DFT results

Q: What does r2SCAN shifted to the HSE06 gap give for ordered K0.5Na1.5CuP (Pm, monoclinic)?
A: The refractive index at 589 nm (at 36° from a) is 2.67, the refractive index at 589 nm (at 50° from c) is 3.16 and the refractive index at 589 nm (along b) is 5.11.

Q: What does r2SCAN shifted to the HSE06 gap give for NaNpO4H2 (P2_12_12_1, orthorhombic)?
A: The refractive index at 589 nm (along a) is 1.96, the refractive index at 589 nm (along b) is 1.74 and the refractive index at 589 nm (along c) is 1.76.

Q: What does r2SCAN shifted to the HSE06 gap give for AlNb(PO4)2(SO4) (Cc)?
A: The refractive index at 589 nm (at 4° from c) is 1.73, the refractive index at 589 nm (along b) is 1.75 and the refractive index at 589 nm (nearly perpendicular to the bc plane) is 1.78.

Q: What does r2SCAN+rVV10 shifted to the HSE06 gap give for AgCd2InS4 (I-42m)?
A: The refractive index at 589 nm (across c) is 2.65 and the refractive index at 589 nm (along c) is 2.57.

Task: estimate the r2SCAN shifted to the HSE06 gap result for La2V2N5 (P1).
Answer: refractive index at 589 nm (at 13° from c) 3.10, refractive index at 589 nm (at 36° from a) 3.08 and refractive index at 589 nm (at 50° from b) 3.29

Task: estimate the r2SCAN shifted to the HSE06 gap result for CaNa2Ge (Pmmn, orthorhombic).
Answer: refractive index at 589 nm (along a) 3.77, refractive index at 589 nm (along b) 3.43 and refractive index at 589 nm (along c) 2.59

Q: What does r2SCAN+rVV10 shifted to the HSE06 gap give for HfCs2SeS2 (Cmcm, orthorhombic)?
A: The refractive index at 589 nm (along a) is 2.15, the refractive index at 589 nm (along b) is 2.22 and the refractive index at 589 nm (along c) is 2.35.

Task: estimate the r2SCAN+rVV10 shifted to the HSE06 gap result for C14H11IN2S (P-1, triclinic).
Answer: refractive index at 589 nm (at 19° from a) 1.65, refractive index at 589 nm (at 39° from b) 2.04 and refractive index at 589 nm (at 31° from c) 2.32

Task: estimate the r2SCAN shifted to the HSE06 gap result for SnAl2Ag2S6 (C2/m, monoclinic).
Answer: refractive index at 589 nm (along b) 2.53, refractive index at 589 nm (at 13° from a) 2.54 and refractive index at 589 nm (at 22° from c) 2.61

Q: What does r2SCAN+rVV10 shifted to the HSE06 gap give for Sr2GeTe2S2 (P21/m)?
A: The refractive index at 589 nm (along b) is 2.65, the refractive index at 589 nm (perpendicular to the bc plane) is 2.74 and the refractive index at 589 nm (along c) is 3.55.

Task: estimate the r2SCAN shifted to the HSE06 gap result for alpha-ScO(OH) (Pnma).
Answer: refractive index at 589 nm (along a) 1.84, refractive index at 589 nm (along b) 1.89 and refractive index at 589 nm (along c) 1.86

Q: What does r2SCAN+rVV10 shifted to the HSE06 gap give for K2TlLaBr6 (R3)?
A: The refractive index at 589 nm (across c) is 1.80 and the refractive index at 589 nm (along c) is 1.78.

Task: estimate the r2SCAN+rVV10 shifted to the HSE06 gap result for NbTeI3 (P2/c, monoclinic).
Answer: refractive index at 589 nm (along b) 3.01, refractive index at 589 nm (at 35° from a) 3.49 and refractive index at 589 nm (at 44° from c) 3.62

Q: What does r2SCAN+rVV10 shifted to the HSE06 gap give for ScAgTe2 (P-4m2, tetragonal)?
A: The refractive index at 589 nm (across c) is 3.20 and the refractive index at 589 nm (along c) is 2.91.

Q: What does r2SCAN+rVV10 shifted to the HSE06 gap give for SrEr2Se4 (Pnma)?
A: The refractive index at 589 nm (along a) is 2.63, the refractive index at 589 nm (along b) is 2.70 and the refractive index at 589 nm (along c) is 2.69.

Q: What does r2SCAN shifted to the HSE06 gap give for IrU3Rb2O12 (R-3m, rhombohedral)?
A: The refractive index at 589 nm (across c) is 2.45 and the refractive index at 589 nm (along c) is 2.46.